According to PBE, Hf2ZrNbN4 (P2/m) (-2.4% biaxial strain in the (001) plane) has a N(E) within ~0.2 eV of E_F of 0.349 states/eV per atom, a strain energy per atom of 20.23 meV/atom and an average in-plane stress (σ_xx + σ_yy)/2 (tensile > 0) of -12.01 GPa.

According to PBEsol, CaF2-type nickel disilicide (-3% uniaxial strain parallel to [001]) has a N(E) within ~0.2 eV of E_F of 0.294 states/eV per atom, a mean Fermi velocity ⟨v_F⟩ of 6.538 10⁵ m/s, a strain energy per atom of 2.671 meV/atom and a uniaxial stress (tension positive) of -2.283 GPa.

At the PBE level, CoCuAl2 (P4/mmm, no. 123) shows a N(E) within ~0.2 eV of E_F of 0.375 states/eV per atom, a mean Fermi velocity ⟨v_F⟩ of 5.691 10⁵ m/s, an electron spin polarization in an energy window around E_F of 1.69 % and a largest local magnetic moment (spin contribution) of 0.506 Bohr magnetons.

According to vdW-DF-C09, FeNiB2 (Amm2, no. 38) (+2% [010] uniaxial strain, lateral dimensions fixed) has a N(E) within ~0.2 eV of E_F of 0.460 states/eV per atom, a mean Fermi velocity ⟨v_F⟩ of 2.994 10⁵ m/s, an electron spin polarization in an energy window around E_F of 4.76 % and a largest local magnetic moment (spin contribution) of 0.968 Bohr magnetons.

At the r²SCAN level, Cr3AlB4 (Pmmm, no. 47) shows a N(E) within ~0.2 eV of E_F of 0.404 states/eV per atom.

According to LDA, ordered Ge0.5SiSn0.5C (Imm2, no. 44) has a N(E) within ~0.2 eV of E_F of 0.245 states/eV per atom.

According to WC, Co2PtPdSi2 (P-4m2, no. 115) (+1.5% uniaxial strain parallel to [001]) has a N(E) within ~0.2 eV of E_F of 0.529 states/eV per atom.

At the rev-vdW-DF2 level, BiSbS3 (Immm, no. 71) (under 4 GPa) shows a N(E) within ~0.2 eV of E_F of 0.329 states/eV per atom.

At the LDA level, MoRu (P-6m2, no. 187) shows a N(E) within ~0.2 eV of E_F of 0.882 states/eV per atom and a mean Fermi velocity ⟨v_F⟩ of 5.221 10⁵ m/s.

At the LDA level, Zr2TiPtSi4 (Pm, no. 6) ((001) biaxial strain, ε = -3%) shows a N(E) within ~0.2 eV of E_F of 0.497 states/eV per atom.

At the LDA (VWN) level, Sn3Al (P-6m2, no. 187) (remark: doubtful) shows a N(E) within ~0.2 eV of E_F of 0.524 states/eV per atom and a mean Fermi velocity ⟨v_F⟩ of 10.55 10⁵ m/s.

At the vdW-DF-C09 level, Ta2W2CN (P2/m, no. 10) (+1.5% uniaxial strain parallel to [100]) shows a N(E) within ~0.2 eV of E_F of 0.453 states/eV per atom.

According to r²SCAN, ZrSnTe (P4/nmm) has a N(E) within ~0.2 eV of E_F of 0.210 states/eV per atom, an isotropic shear modulus μ (Hill approximation) of 57.43 GPa, an E_VRH of 141.5 GPa, an elastic stiffness constant C11 of 152.0 GPa, an elastic stiffness constant C12 of 66.35 GPa and an elastic stiffness constant C13 of 46.62 GPa.

According to PBEsol, Ag5CuGe2 (Pmm2) has a N(E) within ~0.2 eV of E_F of 0.263 states/eV per atom.

According to LDA, IrCoAl2 (Fm-3m, no. 225) (+1% uniaxial strain parallel to [111]) has a N(E) within ~0.2 eV of E_F of 0.403 states/eV per atom and a mean Fermi velocity ⟨v_F⟩ of 3.635 10⁵ m/s.

According to PBE+D3, SrMg (Pm-3m) (on the lattice of SrHg) has a N(E) within ~0.2 eV of E_F of 0.719 states/eV per atom and a mean Fermi velocity ⟨v_F⟩ of 5.475 10⁵ m/s.

According to PBE, Ta3NbC4 (P4/mmm) has a N(E) within ~0.2 eV of E_F of 0.336 states/eV per atom.

At the r²SCAN level, Bi2RuAlO6 (Fm-3m, no. 225) (under 8 GPa) shows a N(E) within ~0.2 eV of E_F of 0.300 states/eV per atom and an electron spin polarization in an energy window around E_F of -86.60 %.

At the PBE level, AgS (F-43m, no. 216) (cell parameters taken from AgSe) shows a N(E) within ~0.2 eV of E_F of 1.155 states/eV per atom and a mean Fermi velocity ⟨v_F⟩ of 3.825 10⁵ m/s.

At the PBE level, Ti2Co3Al3 (P-4m2, no. 115) ((001) biaxial strain, ε = +0.75%) shows a N(E) within ~0.2 eV of E_F of 1.000 states/eV per atom, a strain energy per atom of 0.808 meV/atom and an average in-plane stress (σ_xx + σ_yy)/2 (tensile > 0) of 1.362 GPa.

According to LDA (VWN), V2N (I41/amd) has a N(E) within ~0.2 eV of E_F of 0.857 states/eV per atom.

At the PBE level, Au4C3 (R-3m, no. 166) (under 5 GPa) shows a N(E) within ~0.2 eV of E_F of 0.422 states/eV per atom.

According to LDA, TaW2 (Fmmm, no. 69) ((001) biaxial strain, ε = +1.5%) has a N(E) within ~0.2 eV of E_F of 0.442 states/eV per atom, a mean Fermi velocity ⟨v_F⟩ of 7.926 10⁵ m/s, a strain energy per atom of 9.246 meV/atom and an average in-plane stress (σ_xx + σ_yy)/2 (tensile > 0) of 6.098 GPa.

At the LDA level, AgLiCu2Te2 (P-3m1) (on the lattice of NaLiCu2Te2) shows a N(E) within ~0.2 eV of E_F of 0.136 states/eV per atom.

At the PBEsol level, WGeSi (Cm, no. 8) (+1.2% uniaxial strain parallel to [100]) shows a N(E) within ~0.2 eV of E_F of 0.171 states/eV per atom, a strain energy per atom of 2.671 meV/atom and a uniaxial stress (tension positive) of 4.907 GPa.

According to LDA, MnFe (P-6m2) has a N(E) within ~0.2 eV of E_F of 1.121 states/eV per atom and a mean Fermi velocity ⟨v_F⟩ of 3.620 10⁵ m/s.

At the LDA level, Se (selenium) (Pbam, no. 55) shows a N(E) within ~0.2 eV of E_F of 0.483 states/eV per atom.

At the LDA level, Hf2NTe (Pmm2, no. 25) shows a N(E) within ~0.2 eV of E_F of 0.496 states/eV per atom and a mean Fermi velocity ⟨v_F⟩ of 3.681 10⁵ m/s.

According to PW91, ordered Zr0.5Ti0.5Si (Pmn2_1, no. 31) has a N(E) within ~0.2 eV of E_F of 0.302 states/eV per atom.

At the GFN1-xTB (tight binding) level, Si3C (R3m, no. 160) (under 15 GPa) (remark: doubtful: it relaxed to a cell whose proportions differ from the given one's by over 8%) shows a N(E) within ~0.2 eV of E_F of 0.184 states/eV per atom and a mean Fermi velocity ⟨v_F⟩ of 4.652 10⁵ m/s.

At the r²SCAN level, Cr2CoGa (Fm-3m, no. 225) shows a N(E) within ~0.2 eV of E_F of 1.084 states/eV per atom, a mean Fermi velocity ⟨v_F⟩ of 2.354 10⁵ m/s, an electron spin polarization in an energy window around E_F of 60.32 % and a largest local magnetic moment (spin contribution) of 2.814 Bohr magnetons.

According to WC, ordered Ta0.5Nb0.5Co3 (P4/mmm, no. 123) (+4.5% uniaxial strain parallel to [001]) has a N(E) within ~0.2 eV of E_F of 1.067 states/eV per atom.